compound  space group  system  theory  D(E) averaged from about 0.4 eV below to about 0.4 eV above EF [states/eV per atom]
TiMoSi4  F222  W substituting for Mo, 1 in 6  DFT (LDA)  0.373